Computed values

Compound  Space group  System  Theory  Remark  Magnetization M [μB/atom]
tetragonal Mn₃Co  P4̄m2  -  BEEF-vdW  -  0.0
triclinic C₈H₂₈F₆N₂O₄V₂  P1̄  at 1 GPa  HSE06+D3(BJ)  -  0.0
tetragonal CrRh₄  I4/m  -3% biaxial strain in the (001) plane  DFT (r2SCAN)  -  0.4
cubic PuAl₃  -  +4.5% biaxial strain in the (001) plane, other dimensions held  r2SCAN+SOC  -  0.0
trigonal Na₂LiTiCl₆  P3̄m1  -  DFT (r2SCAN)  -  0.1
CaCrF6  Fm-3m  on the lattice of CaTiF6  DFT-PBEsol  -  0.2
Ti4Ru2Fe4Ir2Zn3Ga  Fmm2  at 2 GPa  DFT-PBEsol  -  0.3
tetragonal iron antimonate  I4₁md  spins ferromagnetic  HSEsol  -  0.5
tetragonal Y₂TiIrSi₂  P4̄m2  -  DFT (r2SCAN)  doubtful  0.2
UPd2Al3  P6/mmm  -  HISS  not the ground state  0.5
trigonal TiNb₃S₄Se₄  P3m1  at 4.5 GPa  rVV10  -  0.1
MnFe  R-3m  -  PBEsol+SOC  -  0.1